Calculated properties

* Ba$_{2}$LuWO$_{6}$ (space group P4/mmm), ordered P4/mmm structure with 33% unlike-atom pairs: DFT (PBEsol) DOS near E$_{F}$ (about ±0.4 eV) 0.276 states/eV per atom, configurational energy (Fm$\bar{3}$m ordering taken as zero) 107.7 meV/atom
* ScInS$_{2}$ (space group P6$_{3}$/mmc): r2SCAN+rVV10+SOC direction-averaged hole mass m$_{h}$ (harmonic mean) 0.286 mₑ
* Ca$_{4}$RuO$_{6}$ (space group R$\bar{3}$c), -2.4% uniaxial strain parallel to [0001]: HSE06 hybrid DFT largest local spin magnetic moment μ$_{spin}$ 1.560 Bohr magnetons
* MnGe (space group Pm-3m), on the lattice of MnSi: DFT (PBEsol) net magnetization 0.0 μB/atom; vs experiment: unstrained MnGe (B20, P213): saturation moment per atom = 0.95 μB (in a saturating field, 5 K, approximate; field-induced technical saturation above about 13 T, helimagnet, magnetization curves)
* BeHg$_{4}$Se$_{3}$S$_{2}$ (space group Imm2), at 2 GPa: HSE06 hybrid DFT calculated smallest valence-to-conduction band gap at the same k-point 0.402 eV
* Li3LaAs2 (space group P-3m1): r2SCAN-L median optical transition energy 3.404 eV
* SnHg3Se2Te2 (space group Cmm2): DFT (PBEsol) G$_{Hill}$ 10.30 GPa, E$_{Hill}$ 27.65 GPa, Poisson's ratio from the Hill-averaged bulk and shear moduli 0.342, longitudinal wave velocity of the polycrystalline aggregate 2.357 km s⁻¹, transverse wave speed c$_{T}$ in a polycrystalline solid 1.155 km s⁻¹, Debye temperature from elastic constants 123.7 K
* Y2Ni2In (space group Immm): MACE-MPA-0 (machine-learned potential) volume 20 Å³ per atom
* Sm2ZnSi (space group P4/mmm): DFT-LDA net magnetization 2.9 μB/atom
* TaCoNiAl$_{5}$ (space group Pmm2): HSE06 hybrid DFT Debye temperature from elastic constants 477.6 K
* NbW$_{5}$Mo (space group Fmm2), +2.25% biaxial strain parallel to (001): PET-MAD-S 1.6 (machine-learned potential) E(ε) − E(0) 18.54 meV/atom, average in-plane stress (σ$_{xx}$ + σ$_{yy}$)/2 (tensile > 0) 7.904 GPa
* Y$_{2}$Zr$_{2}$Rh$_{3}$ (space group R$\bar{3}$m), +1% biaxial strain parallel to (0001): r2SCAN meta-GGA volume 21 Å³ per atom